DFT results

## RuV$_2$ [C2/m, monoclinic]
DFT-r2SCAN results
volume: 13.2 Å3/atom